First-principles data

Fe12SiO(OH)26 (Cm) by r2SCAN+U+rVV10 -> ΔHf -1.28 eV atom⁻¹
Cs2NaLi4SbTe2 (P4/nmm, tetragonal) by HSE06+D3 -> ΔHf -1.05 eV atom⁻¹
Li3Ga3As4O12 (I-43d, cubic) by r²SCAN -> ΔHf -1.74 eV atom⁻¹
palladium bismuth antimonide PdBiSb (P2_13, cubic) by r²SCAN -> ΔHf -0.26 eV atom⁻¹
LiSbO2 (C2/c, monoclinic) by optB86b-vdW -> ΔHf -1.68 eV atom⁻¹
Ti8Ga5C4 (P-6m2) by r²SCAN -> ΔHf -0.79 eV atom⁻¹
K2La4O4Te3 (I4/mmm) by r²SCAN -> ΔHf -2.76 eV atom⁻¹
YAlO3 (Pnma) by r²SCAN -> ΔHf -3.65 eV atom⁻¹; vs expt.: formation enthalpy -1813.4 kJ/mol (perovskite, 298 K)
GeSe (R3m, rhombohedral) by HSE06+D3 -> ΔHf -0.23 eV atom⁻¹; vs expt.: GeSe (Pnma): formation enthalpy -50.3 kJ/mol (298.15 K)
V2TeO7 (P2_13, cubic) by r²SCAN -> ΔHf -2.01 eV atom⁻¹
Ag8In8AsTe7S7At (P1, triclinic) by r²SCAN -> ΔHf -0.41 eV atom⁻¹
Sn7GeO16 (Immm) by r²SCAN -> ΔHf -1.84 eV atom⁻¹